Simulation summary

FeIr2Sn3 (Cmmm, No. 65) by AM05 -> formation enthalpy -0.14 eV/atom
TaW2 (I4/mmm, No. 139) by SevenNet-0 (machine-learned potential) -> formation enthalpy -0.23 eV/atom
ZrAg (R-3m) by rVV10 -> formation enthalpy 0.09 eV/atom
SnCSiO6 (P2) by GGA-PBE -> formation enthalpy -1.60 eV/atom
Mo6NbTa (P4/mmm, No. 123) by RPBE (remark: doubtful: it includes the strain energy of another functional's geometry) -> formation enthalpy 0.25 eV/atom
MoSe4Te4W3 (Cm, No. 8) by optB88-vdW (remark: doubtful: it includes the strain energy of another functional's geometry) -> formation enthalpy -0.25 eV/atom
AlCu3 (P6_3/mmc, No. 194) by SevenNet-0 (machine-learned potential) -> formation enthalpy -0.20 eV/atom [measured: AlCu3 (phase not stated): formation enthalpy -16.8 kcal/mol (298 K)]
CdHg2STe2 (P3m1, No. 156) by MACE-MPA-0 (machine-learned potential) -> formation enthalpy -0.25 eV/atom
Al4NP3 (R3m) by GGA-PBE -> formation enthalpy -0.58 eV/atom
AlGaN3Sc (I4mm, No. 107) by GGA-PBE -> formation enthalpy -0.95 eV/atom
GaAl3O6 (R3) by TPSS (remark: doubtful: it includes the strain energy of another functional's geometry) -> formation enthalpy -2.84 eV/atom
MoS4W, atomically thin sheet by GGA-PBEsol -> formation enthalpy -0.94 eV/atom
As2Ba (P6/mmm, No. 191) by DFT-LDA -> formation enthalpy -0.79 eV/atom
CN2Nb2Ti (P3m1, No. 156) by GGA-PBEsol -> formation enthalpy -1.21 eV/atom
SnSSe (C2/m) by PBE+D3(BJ) -> formation enthalpy -0.46 eV/atom
Co2GeNi2Si (Pm, No. 6) by vdW-DF-cx (remark: doubtful: it includes the strain energy of another functional's geometry) -> formation enthalpy -0.39 eV/atom
NbO8Ta2W (P2/m, No. 10) by GGA-PBE -> formation enthalpy -2.38 eV/atom
dinickel silicide (Fm-3m, No. 225) by DFT-LDA -> formation enthalpy -0.45 eV/atom [measured: Ni2Si (anti-PbCl2 type, low-temperature form, Pnma): formation enthalpy -132 kJ/mol (298 K)]
Pb3SnTi2O9 (P4/mmm) by SevenNet-l3i5 (machine-learned potential) -> formation enthalpy -1.97 eV/atom
Ge2O6ScTa (P4/mmm, No. 123) by GGA-PBEsol -> formation enthalpy -2.08 eV/atom
In2NbO8Ta (I-4m2, No. 119) by DFT-LDA -> formation enthalpy -2.37 eV/atom
O9Pb3Ti2Zr (Cmmm, No. 65) by LAK (remark: doubtful: it includes the strain energy of another functional's geometry) -> formation enthalpy -2.70 eV/atom
GeO8SiSn2 (I-4, No. 82) by GGA-PBE (remark: doubtful: it includes the strain energy of another functional's geometry) -> formation enthalpy -1.73 eV/atom
NbS8Sn2V (P2/m, No. 10) by DFT-LDA (remark: doubtful: it includes the strain energy of another functional's geometry) -> formation enthalpy -0.73 eV/atom
CdF2H2Hg (Cmmm, No. 65) by vdW-DF-C09 (remark: doubtful: it includes the strain energy of another functional's geometry) -> formation enthalpy -0.80 eV/atom
Ga2Si2O7 (C2/c) by MACE-MPA-0 (machine-learned potential) -> formation enthalpy -2.50 eV/atom
Se4TaTi (P-6m2, No. 187) by PET-OMat-S (machine-learned potential) (remark: doubtful: it includes the strain energy of another functional's geometry) -> formation enthalpy -0.88 eV/atom
GePt2Si (P2_1/m, No. 11) by GGA-PBE -> formation enthalpy -0.57 eV/atom
pyrite-type titania (Pa-3, No. 205) by SevenNet-0 (machine-learned potential) -> formation enthalpy -2.91 eV/atom [measured: TiO2 (phase not stated): formation enthalpy -224.6 kcal/mol]
Ga2HgO6Pb2 (R-3m, No. 166) by MACE-MPA-0 (machine-learned potential) -> formation enthalpy -1.20 eV/atom
GaIn2N4Sc (Cm, No. 8) by GGA-PBE -> formation enthalpy -0.42 eV/atom
GeO4Si (P2_1, No. 4) by SevenNet-0 (machine-learned potential) -> formation enthalpy -2.25 eV/atom